First-principles data

IrAuSn4, (101) slab, slab thickness ca. 11 Å, Miller indices {111} in the underlying cubic lattice, Ge substitution at the outermost Sn positions by r²SCAN → work function Φ 4.6 eV
ZnTe (zinc telluride), Cd(Zn), 3.7% Cd-doped by HSE → lattice parameter a 6.162 Å, mean distance between the dopant and its 4 nearest neighbours 2.794 Å, ΔV_atom/V_atom 0.819 %
MgCd2HgTe4 in P3m1, neutral Te vacancy (next to 1 Hg and 3 Mg), 32-atom cell, from the pure elements by DFT-LDA (remark: doubtful: it includes the strain energy of another functional's geometry) → formation energy E_f 2.6 eV
Ca3Zn4 in Immm, #71, (010)-oriented surface, 11.1 Å slab by HSE → theoretical Eg 0.0 eV
Bi3AsS6 in Cmc21, Sb substituting for S (next to 1 As and 3 Bi), 1 in 24 by BLYP (remark: doubtful: it includes the strain energy of another functional's geometry) → substitution energy E_sub 1.3 eV
ScTi5N6 in C2/m, #12, C(N) (site 2 of 2), 1 out of 24 by r²SCAN → DOS near EF (about ±0.4 eV) 0.371 states/eV per atom
Sc5GeSe5 in C2/m by HSE03 → DOS near EF (about ±0.4 eV) 0.209 states/eV per atom
Sr2ZnNSb in P2_1/m, #11, neutral Sr(Zn), relative to the pure elements, supercell of 30 atoms by HSE (remark: doubtful: it includes the strain energy of another functional's geometry) → formation energy E_f 1.6 eV
Nb4Pt in Fmmm, #69, (100)-oriented surface, 5.2 Å slab by HSE (remark: doubtful: it includes the strain energy of another functional's geometry) → surface formation energy 2.5 J/m²
Ag2In3Bi in Fmm2 by vdW-DF3-opt1 → theoretical Eg 0.0 eV
ScBiRu2O6 in R3, #146, Mg(Sc), 1 out of 4 by GGA-PBEsol (remark: doubtful: the average over energy may be far from the value at the Fermi level itself, and can even change the other way) → DOS near EF (about ±0.4 eV) 0.694 states/eV per atom
HgC4N2H4Br2 in C2/m, #12, neutral C(N), simulation box of 26 atoms by M05-2X (remark: doubtful) → theoretical largest gap near EF 3.999 eV
NbV5 in P2/m by GGA-PBEsol → cell volume per atom 14 Å^3/atom
W2TiVO8 in Imm2, #44, (010)-oriented surface, 10.1 Å slab by GGA-PBEsol (remark: doubtful) → surface formation energy 1.0 J/m²
Pd7Cu5 in C2/m by MACE-MPA-0 (machine-learned potential) (remark: without LO-TO splitting) → highest optical phonon frequency at Γ 211 cm^-1
Ti3Sn in Pm-3m, #221, Pb(Ti), 1 out of 24 by HSE12 → DOS near EF (about ±0.4 eV) 0.732 states/eV per atom